We ran r²SCAN on Ba2Au3Ga4Si (P-4m2) and found that its imaginary part of the dielectric constant due to interband transitions at 0.5 eV is 84, its imaginary part of the dielectric constant due to interband transitions at 0.75 eV is 62, its imaginary part of the dielectric constant due to interband transitions at 1 eV is 35, its imaginary part of the dielectric constant due to interband transitions at 1.25 eV is 30, its imaginary part of the dielectric constant due to interband transitions at 1.5 eV is 25 and its imaginary part of the dielectric constant due to interband transitions at 2 eV is 17.

We ran r²SCAN on AgAu6Al (P4/mmm) and found that its imaginary part of the dielectric constant due to interband transitions at 0.5 eV is 78, its imaginary part of the dielectric constant due to interband transitions at 0.75 eV is 29, its imaginary part of the dielectric constant due to interband transitions at 1 eV is 14, its imaginary part of the dielectric constant due to interband transitions at 1.25 eV is 7.8, its imaginary part of the dielectric constant due to interband transitions at 1.5 eV is 4.9 and its imaginary part of the dielectric constant due to interband transitions at 2 eV is 6.4.

We ran r²SCAN on Hf5AlPb2 (I4/mcm) and found that its imaginary part of the dielectric constant due to interband transitions at 3 eV is 13 and its imaginary part of the dielectric constant due to interband transitions at 5 eV is 9.8.

We ran r²SCAN on ScZrFe2 (P4/mmm) and found that its imaginary part of the dielectric constant due to interband transitions at 3 eV is 14 and its imaginary part of the dielectric constant due to interband transitions at 5 eV is 9.4.

We ran r²SCAN on CaSc4Cu5 (P4/mmm) and found that its imaginary part of the dielectric constant due to interband transitions at 0.5 eV is 119, its imaginary part of the dielectric constant due to interband transitions at 0.75 eV is 34, its imaginary part of the dielectric constant due to interband transitions at 1 eV is 13, its imaginary part of the dielectric constant due to interband transitions at 1.25 eV is 7.1, its imaginary part of the dielectric constant due to interband transitions at 1.5 eV is 6.5 and its imaginary part of the dielectric constant due to interband transitions at 2 eV is 7.4.

When YIr2Ga2 (P4/nmm) is calculated with r²SCAN, the imaginary part of the dielectric constant due to interband transitions at 0.5 eV is 49, the imaginary part of the dielectric constant due to interband transitions at 0.75 eV is 36, the imaginary part of the dielectric constant due to interband transitions at 1 eV is 29, the imaginary part of the dielectric constant due to interband transitions at 1.25 eV is 17, the imaginary part of the dielectric constant due to interband transitions at 1.5 eV is 23 and the imaginary part of the dielectric constant due to interband transitions at 2 eV is 23.

When ScPdAl (Pnma) is calculated with r²SCAN, the imaginary part of the dielectric constant due to interband transitions at 3 eV is 8.4 and the imaginary part of the dielectric constant due to interband transitions at 5 eV is 9.1.

When SrCa3Cu (Pm-3m) is calculated with r²SCAN, the imaginary part of the dielectric constant due to interband transitions at 3 eV is 2.3 and the imaginary part of the dielectric constant due to interband transitions at 5 eV is 2.5.

When La8Al2Ge (C2/m) is calculated with r²SCAN, the imaginary part of the dielectric constant due to interband transitions at 0.5 eV is 86, the imaginary part of the dielectric constant due to interband transitions at 0.75 eV is 55, the imaginary part of the dielectric constant due to interband transitions at 1 eV is 44, the imaginary part of the dielectric constant due to interband transitions at 1.25 eV is 35, the imaginary part of the dielectric constant due to interband transitions at 1.5 eV is 32 and the imaginary part of the dielectric constant due to interband transitions at 2 eV is 24.

When LaRh2PdGa4 (R-3m) is calculated with r²SCAN, the imaginary part of the dielectric constant due to interband transitions at 3 eV is 9.8 and the imaginary part of the dielectric constant due to interband transitions at 5 eV is 6.9.

When ScZrPtCu (F-43m) is calculated with r²SCAN, the imaginary part of the dielectric constant due to interband transitions at 0.5 eV is 112, the imaginary part of the dielectric constant due to interband transitions at 0.75 eV is 48, the imaginary part of the dielectric constant due to interband transitions at 1 eV is 43, the imaginary part of the dielectric constant due to interband transitions at 1.25 eV is 20, the imaginary part of the dielectric constant due to interband transitions at 1.5 eV is 12 and the imaginary part of the dielectric constant due to interband transitions at 2 eV is 6.9.

When Ti2InC (R3m) is calculated with r²SCAN, the imaginary part of the dielectric constant due to interband transitions at 3 eV is 15 and the imaginary part of the dielectric constant due to interband transitions at 5 eV is 11.

We ran r²SCAN on BaMg2Zn (R3m) and found that its imaginary part of the dielectric constant due to interband transitions at 0.5 eV is 69, its imaginary part of the dielectric constant due to interband transitions at 0.75 eV is 54, its imaginary part of the dielectric constant due to interband transitions at 1 eV is 29, its imaginary part of the dielectric constant due to interband transitions at 1.25 eV is 20, its imaginary part of the dielectric constant due to interband transitions at 1.5 eV is 13 and its imaginary part of the dielectric constant due to interband transitions at 2 eV is 11.

When Hf2Pd5Pt5 (C2/m) is calculated with r²SCAN, the imaginary part of the dielectric constant due to interband transitions at 3 eV is 19 and the imaginary part of the dielectric constant due to interband transitions at 5 eV is 8.8.

We ran r²SCAN on La8NiSn2 (C2/m) and found that its imaginary part of the dielectric constant due to interband transitions at 0.5 eV is 79, its imaginary part of the dielectric constant due to interband transitions at 0.75 eV is 54, its imaginary part of the dielectric constant due to interband transitions at 1 eV is 39, its imaginary part of the dielectric constant due to interband transitions at 1.25 eV is 33, its imaginary part of the dielectric constant due to interband transitions at 1.5 eV is 26 and its imaginary part of the dielectric constant due to interband transitions at 2 eV is 21.

When YAuZn3 (P2_1/m) is calculated with r²SCAN, the imaginary part of the dielectric constant due to interband transitions at 0.5 eV is 70, the imaginary part of the dielectric constant due to interband transitions at 0.75 eV is 61, the imaginary part of the dielectric constant due to interband transitions at 1 eV is 46, the imaginary part of the dielectric constant due to interband transitions at 1.25 eV is 38, the imaginary part of the dielectric constant due to interband transitions at 1.5 eV is 34 and the imaginary part of the dielectric constant due to interband transitions at 2 eV is 21.

When YCu5Ga2 (Immm) is calculated with r²SCAN, the imaginary part of the dielectric constant due to interband transitions at 0.5 eV is 104, the imaginary part of the dielectric constant due to interband transitions at 0.75 eV is 63, the imaginary part of the dielectric constant due to interband transitions at 1 eV is 37, the imaginary part of the dielectric constant due to interband transitions at 1.25 eV is 30, the imaginary part of the dielectric constant due to interband transitions at 1.5 eV is 18 and the imaginary part of the dielectric constant due to interband transitions at 2 eV is 7.4.

When Sc2PTe (R3m) is calculated with r²SCAN, the imaginary part of the dielectric constant due to interband transitions at 3 eV is 10 and the imaginary part of the dielectric constant due to interband transitions at 5 eV is 7.9.

When LiYPtGe2 (I-4m2) is calculated with r²SCAN, the imaginary part of the dielectric constant due to interband transitions at 0.5 eV is 17, the imaginary part of the dielectric constant due to interband transitions at 0.75 eV is 34, the imaginary part of the dielectric constant due to interband transitions at 1 eV is 39, the imaginary part of the dielectric constant due to interband transitions at 1.25 eV is 22, the imaginary part of the dielectric constant due to interband transitions at 1.5 eV is 14 and the imaginary part of the dielectric constant due to interband transitions at 2 eV is 14.

When Y2PdGe3 (Fmmm) is calculated with r²SCAN, the imaginary part of the dielectric constant due to interband transitions at 0.5 eV is 23, the imaginary part of the dielectric constant due to interband transitions at 0.75 eV is 20, the imaginary part of the dielectric constant due to interband transitions at 1 eV is 14, the imaginary part of the dielectric constant due to interband transitions at 1.25 eV is 14, the imaginary part of the dielectric constant due to interband transitions at 1.5 eV is 19 and the imaginary part of the dielectric constant due to interband transitions at 2 eV is 22.

We ran r²SCAN on NdAu2Al2 (P4/nmm) and found that its imaginary part of the dielectric constant due to interband transitions at 0.5 eV is 54, its imaginary part of the dielectric constant due to interband transitions at 0.75 eV is 30, its imaginary part of the dielectric constant due to interband transitions at 1 eV is 28, its imaginary part of the dielectric constant due to interband transitions at 1.25 eV is 27, its imaginary part of the dielectric constant due to interband transitions at 1.5 eV is 18 and its imaginary part of the dielectric constant due to interband transitions at 2 eV is 11.

We ran r²SCAN on LiMg2Ag (Fm-3m) and found that its imaginary part of the dielectric constant due to interband transitions at 0.5 eV is 30, its imaginary part of the dielectric constant due to interband transitions at 0.75 eV is 22, its imaginary part of the dielectric constant due to interband transitions at 1 eV is 7.5, its imaginary part of the dielectric constant due to interband transitions at 1.25 eV is 3.9, its imaginary part of the dielectric constant due to interband transitions at 1.5 eV is 2.4 and its imaginary part of the dielectric constant due to interband transitions at 2 eV is 1.2.

When Sc2Zn3Ga3 (Pmmm) is calculated with r²SCAN, the imaginary part of the dielectric constant due to interband transitions at 0.5 eV is 37, the imaginary part of the dielectric constant due to interband transitions at 0.75 eV is 28, the imaginary part of the dielectric constant due to interband transitions at 1 eV is 24, the imaginary part of the dielectric constant due to interband transitions at 1.25 eV is 23, the imaginary part of the dielectric constant due to interband transitions at 1.5 eV is 25 and the imaginary part of the dielectric constant due to interband transitions at 2 eV is 29.

When Ni5Cu4 (I4/mmm) is calculated with r²SCAN, the imaginary part of the dielectric constant due to interband transitions at 0.5 eV is 75, the imaginary part of the dielectric constant due to interband transitions at 0.75 eV is 43, the imaginary part of the dielectric constant due to interband transitions at 1 eV is 34, the imaginary part of the dielectric constant due to interband transitions at 1.25 eV is 29, the imaginary part of the dielectric constant due to interband transitions at 1.5 eV is 23 and the imaginary part of the dielectric constant due to interband transitions at 2 eV is 16.